Computed values

Calculations on Al3PtMn2 (space group P4/mmm, #123) with HSE06 yield a calculated electronic band gap of 0.00 eV.
With PBE0, we obtain for SnTi2Pb3O9 (space group Cm, #8) a calculated electronic band gap of 4.37 eV.
Calculations on InAl4P2Sb3 (space group Cm) with PBEsol yield a calculated electronic band gap of 0.63 eV.
Calculations on Ca2HfO4 (space group Pbam) with PBEsol yield a calculated electronic band gap of 3.79 eV.
Calculations on a Co2ZrP2(11-20) slab (space group P-3m1, #164) (7.3 Å thick layer) with HSE06 yield a calculated electronic band gap of 0.00 eV.
With PBEsol, we obtain for a chalcopyrite CdSiSb2(110) slab (6.7 Å thick layer) (remark: doubtful: the gap is so narrow that the bands may be crossed or inverted) a calculated electronic band gap of 0.05 eV.
Calculations on a (110)-oriented surface of radium oxide (RaO) (space group Fm-3m, #225) (4.0 Å thick layer) with N12-SX yield a calculated electronic band gap of 2.38 eV.
Calculations on a Fe2LaSi(11-20) slab (space group R3m, #160) (5.9 Å thick layer) with HSE06 yield a calculated electronic band gap of 0.00 eV.
Calculations on a chalcopyrite zinc tin nitride(110) slab (5.0 Å thick layer) with r²SCAN yield a calculated electronic band gap of 0.72 eV.
Calculations on MgCa3SO3 (space group Amm2, #38) with HSE06 yield a calculated electronic band gap of 4.27 eV.
Calculations on InPtRhHf (space group I-4m2, #119) with PBEsol+DMFT yield a calculated electronic band gap of 0.00 eV.
With PBEsol, we obtain for a Ga3Mn(100) slab (space group P4_2/mnm, #136) (6.2 Å thick layer) (remark: doubtful) a calculated electronic band gap of 0.00 eV.